{"compound": "Cmcm CaAg(111) on Fm-3m CaO(100)", "method": "r2SCAN+rVV10", "remark": "this method failed a lab check: work of separation", "interface separation energy [J m⁻²]": 0.573}
{"compound": "body-centered cubic W(110)/InVO₄(001) stack", "method": "r2SCAN+rVV10", "remark": "this method failed a lab check: work of separation", "interface separation energy [J m⁻²]": 2.10}
{"compound": "Fm-3m BaS(100) on R-3m CsICl2(12-32)", "method": "r2SCAN+rVV10", "interface separation energy [J m⁻²]": 0.204, "shortest interatomic distance across the interface [Å]": 3.22, "interface dipole potential [eV]": 0.357}
{"compound": "CdCl₂(0001)/YOF(0001) stack", "method": "r2SCAN+rVV10", "interface separation energy [J m⁻²]": 0.328, "shortest interatomic distance across the interface [Å]": 3.19, "interface dipole potential [eV]": -0.456}
{"compound": "trigonal La₂O₃(011̄1)/Ac₂O₃(011̄1) stack", "method": "r2SCAN+rVV10", "interface separation energy [J m⁻²]": 1.87, "shortest interatomic distance across the interface [Å]": 2.37, "interface dipole potential [eV]": 0.0541}
{"compound": "MgO(100)/MgF₂(100) stack", "method": "r2SCAN+rVV10", "interface separation energy [J m⁻²]": 1.04, "shortest interatomic distance across the interface [Å]": 1.96, "interface dipole potential [eV]": -0.682}
{"compound": "Ta₂C(0001)/hexagonal GaN(101̄0) stack", "method": "r2SCAN+rVV10", "remark": "this method failed a lab check: work of separation", "interface separation energy [J m⁻²]": 3.88}
{"compound": "ScS(100)/NdS(100) stack", "method": "r2SCAN+rVV10", "interface separation energy [J m⁻²]": 0.641, "shortest interatomic distance across the interface [Å]": 3.02, "contact potential [eV]": 0.275}
{"compound": "LiCl(100)/Bi₄Si₃O₁₂(100) stack", "method": "r2SCAN+rVV10", "interface separation energy [J m⁻²]": 0.519, "shortest interatomic distance across the interface [Å]": 1.85, "interface dipole potential [eV]": 0.0752}
{"compound": "Au(111)/CaCO₃(101̄1) stack", "method": "r2SCAN+rVV10", "remark": "this method failed a lab check: work of separation", "interface separation energy [J m⁻²]": 0.440}
{"compound": "Pnma YAlO3(100) on P2/c ScTaO4(110)", "method": "r2SCAN+rVV10", "interface separation energy [J m⁻²]": 2.20, "shortest interatomic distance across the interface [Å]": 1.86, "interface dipole potential [eV]": -0.223}
{"compound": "Cr(111)/MgO₂H₂(0001) stack", "method": "r2SCAN+rVV10", "remark": "this method failed a lab check: work of separation", "interface separation energy [J m⁻²]": 1.20}
{"compound": "Xe(111)/hexagonal BN(0001) stack", "method": "r2SCAN+rVV10", "interface separation energy [J m⁻²]": 0.192, "shortest interatomic distance across the interface [Å]": 3.95, "interface dipole potential [eV]": 0.0582}
{"compound": "Mo(110) on Mo2N(100) (anti-anatase structure)", "method": "r2SCAN+rVV10", "work of interfacial separation per unit area [J m⁻²]": 4.50, "work of adhesion (limited to the metal's work of cohesion) [J m⁻²]": 4.50, "equilibrium contact angle [degrees]": 70.5, "separation between the metal and substrate slabs [Å]": 2.22}
{"compound": "TeO₂(101)/SrNiF₆(112̄0) stack", "method": "r2SCAN+rVV10", "interface separation energy [J m⁻²]": 0.329, "shortest interatomic distance across the interface [Å]": 2.39, "interface dipole potential [eV]": -1.12}
{"compound": "AlAs(110)/Sr₃GeO(100) stack", "method": "r2SCAN+rVV10", "interface separation energy [J m⁻²]": 1.16, "shortest interatomic distance across the interface [Å]": 2.34, "interface dipole potential [eV]": 2.37}